Computed values

thallium manganese chloride (Tl₃MnCl₆) (P1̄) | r²SCAN+U+rVV10 | volume 27.6 Å³/atom
Rb2NiMnCl6 (R-3m) | r²SCAN+U+rVV10 | other spins edge below the valence band top 0.47 eV | other spins edge above the conduction band bottom 2.05 eV
strontium indium gallium silicide (Sr₃InGaSi₂) (Imm2) | HSE06 | calculated band gap 0.00 eV
Rb3CeBi2Se6 (C2/m) | r²SCAN+rVV10 | nearest neighbours (Bi–Se) 2.97 Å | nearest neighbours (Ce–Se) 3.00 Å | nearest neighbours (Rb–Se) 3.40 Å